We ran PBEsol+D3(BJ) on BiSbSe2 (P3m1) and found that its formation energy is -0.3 eV/atom.